{"formula": "RhPtNiAl3", "sg": "C2", "xc": "DFT (PBE)", "electronic density of states near the Fermi level (within about 0.4 eV) [states/eV per atom]": 0.455}
{"formula": "PdSeTe", "sg": "P3m1", "xc": "WC", "electronic density of states near the Fermi level (within about 0.4 eV) [states/eV per atom]": 0.436}
{"formula": "cobalt nickel silicide (CoNi3Si4)", "sg": "R3", "xc": "revPBE", "remark": "doubtful: the average over energy may be far from the value at the Fermi level itself, and can even change the other way", "electronic density of states near the Fermi level (within about 0.4 eV) [states/eV per atom]": 0.341}
{"formula": "PtPdSi2", "sg": "P21/m", "case": "Ge substituting for Si (site 1 of 2), under -3% of biaxial strain in the (010) plane (on the ordered crystal's own axes), 25% Ge", "xc": "DFT (PBE)", "electronic density of states near the Fermi level (within about 0.4 eV) [states/eV per atom]": 0.240}
{"formula": "ordered W0.5Mo0.5N", "sg": "P63/mmc", "case": "neutral V(Mo) center, 32-atom cell", "xc": "DFT (PBEsol)", "electronic density of states near the Fermi level (within about 0.4 eV) [states/eV per atom]": 0.368}
{"formula": "palladium ditelluride", "sg": "P-3m1", "case": "neutral V(Pd) center, 27-atom cell", "xc": "r2SCAN meta-GGA", "electronic density of states near the Fermi level (within about 0.4 eV) [states/eV per atom]": 0.449}
{"formula": "ZrCo2 intermetallic", "sg": "Fd-3m", "case": "neutral Co(Zr) center, 24-atom cell", "xc": "DFT-LDA", "electronic density of states near the Fermi level (within about 0.4 eV) [states/eV per atom]": 1.406, "spin polarisation near the Fermi level [%]": -11.25, "net magnetic moment of the simulation cell (spin only) [Bohr magnetons]": 2.695, "largest local spin magnetic moment μ_spin [Bohr magnetons]": 0.805}
{"formula": "zinc metagermanate", "sg": "Cm", "xc": "DFT (PBEsol)", "remark": "doubtful", "electronic density of states near the Fermi level (within about 0.4 eV) [states/eV per atom]": 0.034}